Simulation summary

- SbTe$_5$ (space group P2/m): r²SCAN density of electronic states g(E) within roughly 0.2 eV on either side of the Fermi level 0.430 states/eV per atom
- Al$_5$PtCo (space group Cm): r²SCAN density of electronic states g(E) within roughly 0.2 eV on either side of the Fermi level 0.344 states/eV per atom
- rhombohedral trinickel diselenide (space group R32): BLYP density of electronic states g(E) within roughly 0.2 eV on either side of the Fermi level 0.432 states/eV per atom
- Sn$_2$TiSe$_6$ (space group C2/m), -3% biaxial strain in the (001) plane: LDA density of electronic states g(E) within roughly 0.2 eV on either side of the Fermi level 0.308 states/eV per atom, total energy per atom referenced to zero strain 12.83 meV per atom, mean in-plane stress σ$_∥$ (positive = tensile) -3.035 GPa
- Ti$_3$Nb$_3$Ge$_2$Si (space group P$\bar{6}$2m): r2SCAN+D3(BJ)+SOC density of electronic states g(E) within roughly 0.2 eV on either side of the Fermi level 0.701 states/eV per atom
- OsHfP (space group P$\bar{6}$2m): HSEsol density of electronic states g(E) within roughly 0.2 eV on either side of the Fermi level 0.449 states/eV per atom
- CdWN2 (space group P63mc): rev-vdW-DF2 density of electronic states g(E) within roughly 0.2 eV on either side of the Fermi level 0.172 states/eV per atom
- WP2 (space group C2/m), +3% biaxial strain in the (100) plane, other dimensions held: r²SCAN density of electronic states g(E) within roughly 0.2 eV on either side of the Fermi level 0.295 states/eV per atom, total energy per atom referenced to zero strain 35.87 meV per atom, mean in-plane stress σ$_∥$ (positive = tensile) 12.12 GPa
- Al$_2$Pt$_3$Sr (space group P6/mmm): LDA density of electronic states g(E) within roughly 0.2 eV on either side of the Fermi level 0.281 states/eV per atom
- LiSi (space group P3m1): vdW-DF density of electronic states g(E) within roughly 0.2 eV on either side of the Fermi level 0.079 states/eV per atom
- VTiGe$_2$Si$_2$ (space group C2), on the lattice of TiNbGe2Si2: HSEsol density of electronic states g(E) within roughly 0.2 eV on either side of the Fermi level 0.271 states/eV per atom
- AgCu2Al (space group Pmm2): HSE density of electronic states g(E) within roughly 0.2 eV on either side of the Fermi level 0.231 states/eV per atom, avg. Fermi velocity v$_F$ 11.97 10⁵ m/s